Simulation summary

Crystal  Space group  Method  Calculated lowest direct bandgap [eV]
NaLiSn2N2  Cm  HSE06  2.27